Calculated properties

| Formula | Symmetry | Method | Calculated direct band gap [eV] |
|---|---|---|---|
| CrHS2 | R3m | PBE | 0.93 |
| GeSbI2 | R-3m | HSE06 | 0.37 |